Simulation summary

Calculations on Pt2Bi3Te (P-3m1, no. 164) with r2SCAN+rVV10 yield a reflectivity for light of wavelength 450 nm of 61 %, a reflectivity for light of wavelength 550 nm of 61 %, a reflectivity for light of wavelength 633 nm of 66 % and a reflectivity for light of wavelength 650 nm of 67 %. Calculations on Sr3ScSn2O9 (P-3m1, no. 164) with r²SCAN yield an avg. Bader vol. (Sr) of 17.0 Å3, an avg. Bader vol. (Sc) of 7.8 Å3, an avg. Bader vol. (Sn) of 9.2 Å3 and an avg. Bader vol. (O) of 14.0 Å3. With r2SCAN+rVV10, we obtain for Ca4AuBiO (I4mm, no. 107) an avg. Bader vol. (Ca) of 14.7 Å3, an avg. Bader vol. (Au) of 45.7 Å3, an avg. Bader vol. (Bi) of 54.0 Å3 and an avg. Bader vol. (O) of 16.4 Å3. With r²SCAN, we obtain for NbP4O12 (C2/c, no. 15) a me* at 9° from a of 36 m₀. Calculations on V3WMn2 (P4/mmm, no. 123) with r²SCAN yield an imaginary dielectric function ε2 (interband only) at 0.5 eV of 69, an imaginary dielectric function ε2 (interband only) at 0.75 eV of 37, an imaginary dielectric function ε2 (interband only) at 1 eV of 40, an imaginary dielectric function ε2 (interband only) at 1.25 eV of 39, an imaginary dielectric function ε2 (interband only) at 1.5 eV of 37 and an imaginary dielectric function ε2 (interband only) at 2 eV of 28. With r²SCAN, we obtain for cementite-type Co3C (remark: metallic, and in good metals electrons carry most of the heat) a bulk/shear modulus ratio of 3.55, a speed of longitudinal sound waves of 6.27 km/s, a transverse speed of sound of 2.84 km/s, an average sound velocity of 3.20 km/s, a Debye temperature TD of 458 K and a κph,min of 1.5 W/(m K). Calculations on RhPdZn2 (P4/mmm, no. 123) with r²SCAN yield an average volume per atom of 13.6 Å³ per atom. With r²SCAN, we obtain for Y2NiPd (Pmn2_1, no. 31) a resistivity × MFP, worst axis of 21.8 ×10⁻¹⁶ Ω m².